LAK on r2SCAN geometries predicts that a Ga atom (neighbours O at 1.88, 1.90 and 1.90 Å; nearest metal Ga at 2.66 Å; 1.44 Å from the defect) at an O vacancy with one H 3.0 Å away (charge 0; as a hydroxyl; the missing O was bonded to 1 In and 2 Ga; the metals nearest to the vacant site are Ga at 1.4 Å, In at 1.7 Å, Ga at 1.7 Å, Ga at 3.3 Å and Ga at 3.4 Å) in amorphous indium gallium zinc oxide with an atomic ratio of In:Ga:Zn = 1:4:1 (remark: not checked against measurements; a learned potential made the glass; it may ionize in a larger cell; the isotropic part lacks core polarization) has an isotropic ⁶⁹Ga hyperfine coupling of -359 MHz, a principal ⁶⁹Ga hyperfine value (smallest in size) of -315 MHz, a principal ⁶⁹Ga hyperfine value (middle in size) of -374 MHz and a principal ⁶⁹Ga hyperfine value (largest in size) of -387 MHz.
LAK on r2SCAN geometries predicts that a Ga atom (neighbours O at 1.84, 1.85, 1.88 and 1.90 Å; nearest metal Ga at 3.08 Å; 4.25 Å from the defect) at an O vacancy holding one H (charge 0; as H on metal; the missing O was bonded to 2 Ga and 2 Zn; nearest metals Zn at 1.8 Å, Ga at 1.9 Å, Ga at 2.0 Å, Zn at 2.2 Å and Ga at 3.3 Å) in amorphous Ga-Zn oxide (Ga:Zn = 5:1) (remark: not checked against measurements; a learned potential made the glass; it may ionize in a larger cell; the isotropic part lacks core polarization; this form is never the stable one in HSE06) has an isotropic ⁶⁹Ga hyperfine coupling of 110 MHz, a principal ⁶⁹Ga hyperfine value (smallest in size) of 107 MHz, a principal ⁶⁹Ga hyperfine value (middle in size) of 107 MHz and a principal ⁶⁹Ga hyperfine value (largest in size) of 115 MHz.
LAK on r2SCAN geometries predicts that a Ga atom (neighbours O at 1.87, 1.88 and 1.90 Å; H at 1.73 Å; nearest metal Ga at 2.91 Å; 1.66 Å from the defect) at an O vacancy holding one H (charge 0; as H on metal; the missing O was bonded to 2 Ga and 1 Zn; nearest metals Ga at 1.7 Å, Ga at 1.8 Å, Zn at 2.0 Å, Zn at 3.8 Å and In at 3.8 Å) in glassy InGaZnO4 (remark: not checked against measurements; a learned potential made the glass; it may ionize in a larger cell; the isotropic part lacks core polarization; this form is never the stable one in HSE06) has an isotropic ⁶⁹Ga hyperfine coupling of 75.0 MHz, a principal ⁶⁹Ga hyperfine value (smallest in size) of 50.0 MHz, a principal ⁶⁹Ga hyperfine value (middle in size) of 52.0 MHz and a principal ⁶⁹Ga hyperfine value (largest in size) of 122 MHz.